tetragonal CrNi4 (space group I4/m) by HSE06 => lowest Γ-point phonon frequency excluding acoustic modes (imaginary reported as negative) 185.5 cm⁻¹
InAl3P2As2 (space group R3m), +2% biaxial strain in the (0001) plane by PBEsol (remark: without LO-TO splitting) => highest phonon wavenumber at q = 0 (without LO–TO splitting) 437 cm⁻¹